{"formula": "aluminum phosphide", "sg": "No. 216", "case": "under (111)[-1-12] shear, all other stress components relaxed", "xc": "r2SCAN", "bond distance r_Al–P (bond with the largest elongation, shear strain 17.5%) [Å]": 2.402, "bond distance r_Al–P (bond with the largest elongation, shear strain 21%) [Å]": 2.419, "bond distance r_Al–P (bond with the largest elongation, shear strain 24.5%) [Å]": 2.441}